{"formula": "dissociative ionization of gaseous NCl3 into NCl2 + Cl⁺ + 2 e⁻ by electron impact", "xc": "r²SCAN-D4//ωB97X-D3(BJ)", "remark": "not checked against measurements", "thermochemical threshold energy at 0 K [eV]": 14.32}
{"formula": "a free-standing (010) film of 6 cation layers cut from polar orthorhombic (Pca21) ZrO2", "case": "polar axis c, with 3 H2O taken up on each face per 27 Å² cell", "xc": "r²SCAN on r²SCAN+rVV10 geometries", "remark": "the same calculation in r2SCAN+rVV10 missed its lab check", "surface energy (mean of both faces, relative to the crystal and free H2O at 0 K) [J/m²]": -0.5, "energy change from the bare film (per H2O taken up, negative if favorable) [eV]": -1.323}
{"formula": "wurtzite AlN with 8.33% Mg and 8.33% Si on the cation sublattice", "case": "(0001) film at +3% biaxial strain, one quasi-random Al40Mg4Si4N48 cell, single domain", "xc": "r2SCAN", "remark": "not checked against measurements", "piezoelectric constant e33 [C/m²]": 2.08, "piezoelectric constant e31 [C/m²]": -0.40, "piezoelectric constant e15 [C/m²]": -0.09, "piezoelectric constant e31,f of a clamped film [C/m²]": -1.16}
{"formula": "the gas-phase dissociation CoO2⁺ (rearranged) → CoO + O⁺", "xc": "ωB97M-V//ωB97X-D3(BJ)", "remark": "not checked against measurements; unsure, as CCSD(T) disagrees; spin-contaminated; lacks the spin-orbit correction", "dissociation energy at 0 K [eV]": 8.20}
{"formula": "dissociation of adsorbed SiCl2F into SiCl2* and F* on Si-terminated NbSi2(10-12)", "xc": "harmonic transition-state theory on rev-vdW-DF2", "remark": "this method missed its lab check on barriers; the saddle has no imaginary mode on a rigid slab", "log10 of the forward rate constant in s⁻¹ (200 °C)": 9.6, "log10 of the forward rate constant in s⁻¹ (300 °C)": 10.1, "log10 of the forward rate constant in s⁻¹ (400 °C)": 10.5, "log10 of the backward rate constant in s⁻¹ (300 °C, per site at unit coverages)": 11.4}
{"formula": "the Σ3 (22-1)/(001)[1-10] asymmetric tilt grain boundary in diamond-cubic Si", "xc": "r2SCAN", "remark": "not checked against measurements", "work of separation to the crystal's plain, relaxed faces [J/m²]": 3.37, "work of cleaving the perfect crystal on the boundary's planes [J/m²]": 4.02}
{"formula": "F on O's site in amorphous InGaZnO4 (cooled at 3 K/ps)", "case": "at an O site originally bonded to Zn at 1.97 Å, In at 2.10 Å, In at 2.27 Å, In at 2.45 Å", "xc": "r2SCAN", "remark": "a learned potential made the glass; not checked against measurements; one site in one model", "reaction energy of filling the O vacancy (negative if favourable) (from ½F2, charge 0 when empty and +1 when filled, Fermi level at the conduction band minimum) [eV]": -5.08, "reaction energy of filling the O vacancy (negative if favourable) (from ½F2, charge +2 when empty and +1 when filled, Fermi level at the conduction band minimum) [eV]": -4.64}
{"formula": "alpha-quartz germania", "case": "germanium vacancy paired with a hydrogen interstitial defect, in its lowest form at each charge", "xc": "HSE06", "remark": "the supercell may bias an open shell's anisotropy; not checked against measurements", "change in formation energy at a hydrostatic volume change of -1.5% (charge 0) [meV]": -40, "change in formation energy at a hydrostatic volume change of +1.5% (charge 0) [meV]": 37, "change in formation energy at -2% biaxial strain in the (001) plane (charge 0) [meV]": -181, "change in formation energy at +2% biaxial strain in the (001) plane (charge 0) [meV]": 159, "change in formation energy at -1% strain under uniaxial stress along [100] in the most favourable orientation (charge 0) [meV]": -118, "change in formation energy at +1% strain under uniaxial stress along [100] in the most favourable orientation (charge 0) [meV]": -17}
{"formula": "aqueous half-reaction [RuO4(OH)]⁻ + H⁺ + e⁻ ⇌ [RuO4]⁻ + H2O", "xc": "ωB97M-V/SMD//B3LYP-D4 with no outer waters", "remark": "this method missed its lab check; the method's mean absolute error on like measurements is 0.49 V", "standard reduction potential vs SHE [V]": 2.78}
{"formula": "BH2F adsorbed on Ru(0001)", "xc": "RPBE//rev-vdW-DF2", "remark": "the same calculation in rev-vdW-DF2 missed its lab check; a bond is so stretched that an adsorbate may be little more than its pieces", "adsorption energy (negative if bound) [eV]": -1.62, "formation energy (against BH3(g), HF(g) and H2(g)) [eV]": -2.93}
{"formula": "N2H4 adsorbed on the clean Pt(111) surface", "case": "coverage 0.94 per nm², intact", "xc": "RPBE", "shortest bond from adsorbate N to surface Pt [Å]": 2.14}
{"formula": "scission of NH3* into NH2* and H* on γ-TiAl(110) terminated by Al", "xc": "rev-vdW-DF2", "N-H distance in the transition state (breaking bond) [Å]": 1.46, "magnitude of the transition state's imaginary frequency (rigid slab) [cm-1]": 1342, "net Bader charge on the adsorbate in the transition state [e]": -0.89, "zero-point correction to the forward barrier [eV]": -0.22}